Crystal & Space group & Functional & Remark & Result \\
\hline
MgMnF6 & R-3 & r²SCAN+U and HSE06 & - & high-frequency relative permittivity 2.38; ionic part of the relative permittivity 2.87; refractive index n 1.54; refractive index anisotropy (Δn) 0.008; sub-bandgap reflectance 0.046; electronic polarizability 7.06 Å³ per formula unit \\
Ca3SeF3 & R-3 & HSE06 & - & high-frequency relative permittivity 4.24; refractive index n 2.06; refractive index anisotropy (Δn) 0.129; sub-bandgap reflectance 0.120; electronic polarizability 16.6 Å³ per formula unit \\
YScN2 & P4/mmm & r2SCAN & has imaginary modes & high-frequency relative permittivity 10.5; refractive index n 3.23; refractive index anisotropy (Δn) 0.064; sub-bandgap reflectance 0.278; electronic polarizability 9.52 Å³ per formula unit; highest polar longitudinal optical phonon frequency 621 cm-1 \\
MgBi$_2$Te$_4$ & R$\bar{3}$m, rhombohedral & r²SCAN and r²SCAN+rVV10 & - & high-frequency relative permittivity 14.3; ionic part of the relative permittivity 26.6; refractive index n 3.78; refractive index anisotropy (Δn) 0.635; sub-bandgap reflectance 0.338; electronic polarizability 44.9 Å³ per formula unit \\
monoclinic manganese dihydrogen diphosphate (MnH2P2O7) & C2/c, no. 15 & HSE06 & - & high-frequency relative permittivity 2.56; refractive index n 1.60; refractive index anisotropy (Δn) 0.076; sub-bandgap reflectance 0.053; electronic polarizability 10.6 Å³ per formula unit \\
GeF$_3$ & R$\bar{3}$, rhombohedral & r2SCAN & - & high-frequency relative permittivity 2.62; ionic part of the relative permittivity 21.5; refractive index n 1.62; refractive index anisotropy (Δn) 0.028; sub-bandgap reflectance 0.056; electronic polarizability 4.54 Å³ per formula unit \\
CuMoO$_4$ (copper molybdate) & P$\bar{1}$, triclinic & HSE06 & - & high-frequency relative permittivity 4.70; refractive index n 2.17; refractive index anisotropy (Δn) 0.231; sub-bandgap reflectance 0.136; electronic polarizability 9.52 Å³ per formula unit \\
Zn$_2$TeSe & R3m, rhombohedral & r²SCAN and r²SCAN+rVV10 & - & high-frequency relative permittivity 7.22; ionic part of the relative permittivity 2.90; refractive index n 2.69; refractive index anisotropy (Δn) 0.001; sub-bandgap reflectance 0.209; electronic polarizability 16.3 Å³ per formula unit \\
alpha′-aluminum hydride & - & r2SCAN & - & high-frequency relative permittivity 3.57; ionic part of the relative permittivity 4.93; refractive index n 1.89; refractive index anisotropy (Δn) 0.025; sub-bandgap reflectance 0.095; electronic polarizability 4.30 Å³ per formula unit \\
Ba$_6$Te$_5$S & C2/m, monoclinic & HSE06 & - & high-frequency relative permittivity 5.12; refractive index n 2.26; refractive index anisotropy (Δn) 0.005; sub-bandgap reflectance 0.150; electronic polarizability 68.5 Å³ per formula unit \\
Ba2V4Te3O18 & C2/c & r2SCAN & - & high-frequency relative permittivity 4.00; ionic part of the relative permittivity 9.83; refractive index n 2.00; refractive index anisotropy (Δn) 0.146; sub-bandgap reflectance 0.111; electronic polarizability 49.3 Å³ per formula unit \\
GaAgBaF$_6$ & P312, trigonal & HSE06 & - & high-frequency relative permittivity 2.15; refractive index n 1.47; refractive index anisotropy (Δn) 0.028; sub-bandgap reflectance 0.036; electronic polarizability 10.1 Å³ per formula unit \\
Ga$_2$CuAsTe$_2$ & I$\bar{4}$m2, tetragonal & HSE06 & - & high-frequency relative permittivity 10.3; refractive index n 3.21; refractive index anisotropy (Δn) 0.070; sub-bandgap reflectance 0.276; electronic polarizability 27.5 Å³ per formula unit \\
Cu2ZnSiS4 & Pmn21 & r2SCAN & - & high-frequency relative permittivity 6.70; ionic part of the relative permittivity 2.10; refractive index n 2.59; refractive index anisotropy (Δn) 0.095; sub-bandgap reflectance 0.196; electronic polarizability 22.4 Å³ per formula unit \\
CaSr$_2$PN & P4/mmm, tetragonal & HSE06 & - & high-frequency relative permittivity 7.11; refractive index n 2.67; refractive index anisotropy (Δn) 0.158; sub-bandgap reflectance 0.207; electronic polarizability 19.3 Å³ per formula unit \\
GaBa$_2$SbO$_6$ & Fm$\bar{3}$m, cubic & r2SCAN & - & high-frequency relative permittivity 4.56; ionic part of the relative permittivity 14.0; refractive index n 2.13; refractive index anisotropy (Δn) 0.000; sub-bandgap reflectance 0.131; electronic polarizability 16.9 Å³ per formula unit \\
CuLaTeSe & P2$_1$/c, monoclinic & r²SCAN and r²SCAN+rVV10 & - & high-frequency relative permittivity 11.2; ionic part of the relative permittivity 9.86; refractive index n 3.34; refractive index anisotropy (Δn) 0.227; sub-bandgap reflectance 0.291; electronic polarizability 18.2 Å³ per formula unit \\
WLu$_2$O$_6$ & P2$_1$2$_1$2$_1$, orthorhombic & HSE06 & - & high-frequency relative permittivity 4.16; refractive index n 2.04; refractive index anisotropy (Δn) 0.029; sub-bandgap reflectance 0.117; electronic polarizability 13.7 Å³ per formula unit \\
Zn2P2S6 & R-3 & HSE06 & - & high-frequency relative permittivity 5.74; refractive index n 2.40; refractive index anisotropy (Δn) 0.510; sub-bandgap reflectance 0.169; electronic polarizability 28.8 Å³ per formula unit \\
Al$_4$SrBaO$_8$ & Imm2, orthorhombic & r2SCAN & - & high-frequency relative permittivity 2.87; ionic part of the relative permittivity 6.94; refractive index n 1.69; refractive index anisotropy (Δn) 0.017; sub-bandgap reflectance 0.066; electronic polarizability 17.7 Å³ per formula unit \\
CrCaB$_3$O$_7$ & Cmme, orthorhombic & r²SCAN+U and HSE06 & - & high-frequency relative permittivity 3.36; ionic part of the relative permittivity 7.74; refractive index n 1.83; refractive index anisotropy (Δn) 0.126; sub-bandgap reflectance 0.086; electronic polarizability 11.0 Å³ per formula unit \\
Ga2Al4O9 & P-3c1 & r2SCAN & - & high-frequency relative permittivity 3.35; ionic part of the relative permittivity 7.93; refractive index n 1.83; refractive index anisotropy (Δn) 0.016; sub-bandgap reflectance 0.086; electronic polarizability 14.0 Å³ per formula unit \\
SnSi$_2$O$_6$ & C2/c, monoclinic & HSE06 & - & high-frequency relative permittivity 2.83; refractive index n 1.68; refractive index anisotropy (Δn) 0.010; sub-bandgap reflectance 0.065; electronic polarizability 9.87 Å³ per formula unit \\
Ag4TeO5 & I4/m & HSE06 & - & high-frequency relative permittivity 5.94; refractive index n 2.44; refractive index anisotropy (Δn) 0.089; sub-bandgap reflectance 0.175; electronic polarizability 20.4 Å³ per formula unit \\